clean (110) surface of tungsten, trichloro(cyclopentadienyl)hafnium adsorbed on a full inhibitor layer of aniline (bound by aniline → C6H6N* + ½ H2; 2.7 per nm²), less one molecule per cell,, 1.48 nm² supercell / optB88-vdW//r2SCAN+rVV10 (remark: not checked against measurements) / energy of molecular adsorption, with negative values meaning bound: -1.52 eV
clean (0001) surface of cobalt, reaction [C4H7O]* + MoCl5 → Cl* + [C4H7O]MoCl4* at a full inhibitor layer of butanal (bound by butanal → C4H7O* + ½ H2; 6.1 per nm²), less one molecule per cell,, 1.47 nm² supercell, gas pressure 10 Pa / transition-state theory on r2SCAN+rVV10 (remark: not checked against measurements; from a constrained structure, not a true saddle; the adsorbed precursor is ionized, so this holds only at about one per cell; the reference layer relaxed to a lower form; the top may be a constrained point on the way into the layer; with estimated vibrations) / log10(ν / s⁻¹) of the reaction out of the adsorbed state at 400 °C: 12.2 / common logarithm of the forward reaction rate coefficient (per second, from the adsorbed state) at 400 °C: 8.8
a-Si₃N₄ with an areal density of 4.3 per nm² for NH₂ and 4.3 per nm² for NH, bis(ethylcyclopentadienyl)ruthenium adsorbed on a full inhibitor layer of (3-aminopropyl)triethoxysilane (bound by APTES → SiC9H22NO3* + H*; 1.7 per nm²), 1.16 nm² supercell, gas pressure 10 Pa / transition-state theory on rev-vdW-DF2//r2SCAN+rVV10 (remark: not checked against measurements; one patch of a glass that a learned potential made; the reference layer relaxed to a lower form; the slab has a lower form; with estimated vibrations) / log10 of the equilibrium site occupancy (fraction of sites) by the intact molecule at 250 °C, neglecting reactions: -7.7
methylated a-SiO₂ (SiOCH model) with 2.8 Si-CH₃ and 1.4 OH per nm², reaction O-H* + SiH(NMe2)3 → O-SiH(NMe2)2* + HNMe2 (SiH(NMe2)3 = tris(dimethylamino)silane), 1.45 nm² supercell / r2SCAN+rVV10 (remark: not checked against measurements; one patch of a glass that a learned potential made; the slab may have a lower form) / reaction energy to the adsorbed products, relative to the separated reactants: -1.38 eV / by-product desorption energy: 0.35 eV
clean (0001) surface of ruthenium, reaction C8H20NSi* → CH2* + C7H18NSi* at a full inhibitor layer of (tert-butyl)(dimethylamino)dimethylsilane (bound by SiMe2(tBu)(NMe2) → SiC8H20N* + ½ H2; 1.9 per nm²), 1.57 nm² supercell / transition-state theory on optB88-vdW//r2SCAN+rVV10 (remark: r2SCAN+rVV10 missed its lab check on layers' densities and losses; other bonds change too; with estimated vibrations) / Arrhenius activation energy for the forward reaction (250 °C): 0.53 eV / log10(kf/s⁻¹) at 250 °C: 7.8 / log10(r_fwd / s⁻¹) per site at 250 °C, reverse reaction neglected: 7.8
clean (110) surface of molybdenum, reaction Si(NCO)4 → Si(NCO)3* + NCO* at a full inhibitor layer of aniline (bound by aniline → C6H6N* + ½ H2; 2.6 per nm²), 1.54 nm² supercell, gas pressure 10 Pa / transition-state theory on r2SCAN+rVV10 (remark: not checked against measurements; an unconfirmed saddle; the product can fall back, so it assumes a further step that takes 1 s; with estimated vibrations) / log10 of the net turnover frequency in s⁻¹ at 150 °C, neglecting competing reactions: -21.9 / log10 of the net turnover frequency in s⁻¹ at 250 °C, neglecting competing reactions: -21.5 / log10 of the net turnover frequency in s⁻¹ at 350 °C, neglecting competing reactions: -21.2
bare TiN(100) surface, (1,3-cyclohexadiene)(p-cymene)ruthenium adsorbed on a full inhibitor layer of acetylacetone (enol) (bound by Hacac → C5H7O2* + ½ H2; 3.4 per nm²), 1.78 nm² supercell / transition-state theory on rev-vdW-DF2//r2SCAN+rVV10 (remark: not checked against measurements; its electronic state is in doubt; with estimated vibrations) / log10 of the molecular desorption rate constant in s⁻¹ at 150 °C: 12.6
bare NiSi(010) slab cut from the Pnma cell with b as its shortest edge, reaction MoO2Cl2 → MoOCl2* + O*, 1.13 nm² supercell, gas pressure 10 Pa / transition-state theory on r2SCAN+rVV10 (remark: this method missed its lab check on sticking probabilities; a structure isn't fully relaxed; includes a rearrangement of the surface; other bonds change too; the adsorbed molecule has a nearly broken bond; the slab has a lower form) / log10(ν / s⁻¹) of the reaction out of the adsorbed state at 250 °C: 12.5 / common logarithm of the forward reaction rate coefficient (per second, from the adsorbed state) at 250 °C: -2.2
clean (111) surface of rhodium, inhibitor layer of (dimethylamino)trimethylsilane (bound by SiMe3(NMe2) → SiC5H14N* + ½ H2), 0.99 nm² supercell / optB88-vdW//r2SCAN+rVV10 (remark: r2SCAN+rVV10 missed its lab check on layers' densities and losses; its electronic state is in doubt) / differential adsorption reaction energy per molecule, 0 → 1 molecules/nm² (negative = exothermic): -1.05 eV
amorphous Ta₂O₅ surface bearing 4.7 OH groups per nm², tetrakis(dimethylamido)hafnium adsorbed on a full inhibitor layer of bis(dimethylamino)dimethylsilane (bound by SiMe2(NMe2)2 + H* → SiC4H12N* + C2H7N; 3.1 per nm²), 1.27 nm² supercell / HSE06-D3(BJ)//r2SCAN+rVV10 (remark: not checked against measurements; one patch of a glass that a learned potential made; the slab has a lower form) / energy of molecular adsorption, with negative values meaning bound: -0.73 eV
bare CoSi2(111), ending in a Si-Co-Si trilayer, MoCl5 adsorbed, 1.10 nm² cell / rev-vdW-DF2//r2SCAN+rVV10 (remark: not checked against measurements; a lower, reacted state exists) / energy of molecular adsorption, with negative values meaning bound: -2.43 eV
adsorbate-free amorphous HfO₂, bis(cyclopentadienyl)ruthenium adsorbed, 1.19 nm² supercell / rev-vdW-DF2//r2SCAN+rVV10 (remark: this method missed its lab check on desorption; one patch of a glass that a learned potential made) / energy of molecular adsorption, with negative values meaning bound: -0.96 eV
clean (111) surface of copper, AlCl3 adsorbed on a full inhibitor layer of aniline (bound by aniline → C6H6N* + ½ H2; 5.4 per nm²), less one molecule per cell,, 1.48 nm² supercell / r2SCAN+rVV10 (remark: it binds more strongly between the inhibitors) / d(Al_mol···C_inh), shortest: 2.20 Å / h(Al) of the precursor above the uppermost heavy atom of the unperturbed layer: 1.6 Å / sum of the Bader net atomic charges over the adsorbed molecule: -0.05 e
amorphous Al2O3 with 7.2 OH per nm², reaction MoCl5 → MoCl4* + Cl* at a full inhibitor layer of phenylphosphonic acid (bound by PhPO3H2 + OH* → PC6H6O3* + H2O; 3.6 per nm²), 1.11 nm² cell, gas at 10 Pa / transition-state theory on r2SCAN+rVV10 (remark: not checked against measurements; a higher saddle may lie on the way; an unconfirmed saddle; one patch of a glass that a learned potential made; the product can fall back, so it assumes a further step that takes 1 s; the slab has a lower form; with estimated vibrations) / log10 of the net turnover frequency in s⁻¹ at 250 °C, neglecting competing reactions: -22.2 / log10 of the net turnover frequency in s⁻¹ at 400 °C, neglecting competing reactions: -20.2 / log10 of the net turnover frequency in s⁻¹ at 550 °C, neglecting competing reactions: -19.0
wurtzite CoO(0001) with 5.7 bridging OH per nm² (a model of cobalt's native oxide), carrying the product of MoO2Cl2 → MoO2Cl* + Cl*, reaction MoO2Cl* + H2 → MoHOCl(OH)*, 1.40 nm² supercell / rev-vdW-DF2//r2SCAN+rVV10 (remark: not checked against measurements; other bonds change too; this method nearly closes the oxide's gap) / barrier height measured from the adsorbed state: 1.47 eV / apparent activation energy relative to the separated reactants: 1.42 eV / reaction energy to the adsorbed products, relative to the separated reactants: 0.21 eV
hydroxylated monoclinic ZrO2(-111), with 4.5 bridging OH per nm², carrying the product of O-H* + Mo(NMe2)4 → O-Mo(NMe2)3* + HNMe2, reaction Mo(NMe2)3* + H2 → MoH(NMe2)2* + HNMe2 (with further changes of bonds), 1.33 nm² cell, gas at 10 Pa / transition-state theory on HSE06-D3(BJ)//r2SCAN+rVV10 (remark: not checked against measurements; a barrierless path may exist; a structure isn't fully relaxed; the precursor's own reaction is doubtful) / log10(k_−1/s⁻¹) for the reverse step at 250 °C: 6.6
clean (111) surface of platinum, inhibitor layer of butylphosphonic acid (bound by BuPO3H2 → PC4H10O3* + ½ H2), 1.67 nm² supercell / rev-vdW-DF2//r2SCAN+rVV10 (remark: r2SCAN+rVV10 missed its lab check on layers' densities and losses; this form may be reached only by further steps) / differential adsorption reaction energy per molecule, 0 → 0.6 molecules/nm² (negative = exothermic): -0.79 eV
amorphous MoO3 with 4.1 OH per nm² (a model of molybdenum's native oxide), reaction O-[C4H12NSi]* + Ru(EtCp)2 → O-Ru(EtCp)* + [C4H12NSi]EtCp (Ru(EtCp)2 = bis(ethylcyclopentadienyl)ruthenium) at a full inhibitor layer of bis(dimethylamino)dimethylsilane (bound by SiMe2(NMe2)2 + H* → SiC4H12N* + C2H7N; 2.0 per nm²), less one molecule per cell,, 1.46 nm² cell / rev-vdW-DF2//r2SCAN+rVV10 (remark: not checked against measurements; from a constrained structure, not a true saddle; its electronic state is in doubt; one patch of a glass that a learned potential made) / apparent activation energy relative to the separated reactants: 2.49 eV
clean (111) surface of iridium, reaction Ru(EtCp)2 → Ru(EtCp)* + EtCp* (Ru(EtCp)2 = bis(ethylcyclopentadienyl)ruthenium) at a full inhibitor layer of aniline (bound by aniline → aniline*; 1.3 per nm²), less one molecule per cell,, 1.59 nm² supercell, gas pressure 10 Pa / transition-state theory on optB88-vdW//r2SCAN+rVV10 (remark: not checked against measurements; from a constrained structure, not a true saddle; with estimated vibrations) / log10 of the net turnover frequency in s⁻¹ at 150 °C, neglecting competing reactions: 4.2 / log10 of the net turnover frequency in s⁻¹ at 250 °C, neglecting competing reactions: 4.1 / log10 of the net turnover frequency in s⁻¹ at 350 °C, neglecting competing reactions: 4.1
bare cubic TaN(100), distorted, reaction MoCl5 → MoCl4* + Cl* at a full inhibitor layer of bis(dimethylamino)dimethylsilane (bound by SiMe2(NMe2)2 → SiC4H12N* + C2H6N*; 1.3 per nm²), 1.54 nm² cell, gas at 10 Pa / transition-state theory on optB88-vdW//r2SCAN+rVV10 (remark: not checked against measurements; its electronic state is in doubt; the ideal slab's distortion is peculiar to this cell; with estimated vibrations) / kB T² d ln k/dT for the reaction from the adsorbed state at 400 °C: 1.25 eV / common logarithm of the forward reaction rate coefficient (per second, from the adsorbed state) at 400 °C: 3.9 / log10(k_−1/s⁻¹) for the reverse step at 400 °C: 7.4 / log10(r_fwd / s⁻¹) per site at 400 °C, reverse reaction neglected: 3.7